Simulation summary

As<sub>7</sub>P<sub>5</sub>Ru<sub>3</sub> (No. 1) by r²SCAN+D3(BJ)-ATM -> formation energy from the elements -0.35 eV/atom